Computed values

- thermal atomic layer deposition of rhodium from [Rh(C$_{2}$H$_{4}$)$_{2}$(acac)] and O$_{3}$ on the Rh(100) surface, doses: 10 Pa for 2 s then 100 Pa for 10 s, with 5 s purges, acac: acetylacetonate: a mean-field microkinetic model on rev-vdW-DF2 (worse than guessing on published processes) (remark: this model missed its lab check; the model has no sink for the precursor's carbon, so any that stays limits growth; saturation is unsure, as dense layers rebuild the surface; rests on which adsorbates are assumed to crowd each other; the precursor may go on decomposing, so the real window may end far lower; the film may be impure) minimum ALD-window substrate temperature (50–400 °C scanned) 75 °C
- thermal ALD of MoSi2 on Mo/Si-terminated tetragonal MoSi2(110) from MoBr4, then SiH4, then H2, doses: 10 Pa for 2 s then 100 Pa for 10 s then 100 Pa for 10 s, with 5 s purges: a mean-field microkinetic model on optB88-vdW//rev-vdW-DF2 (worse than guessing on published processes) (remark: this model missed its lab check; growth from the precursor alone may be false; a dose's limit may be the assumed depth at some temperatures) minimum ALD-window substrate temperature (50–400 °C scanned) 350 °C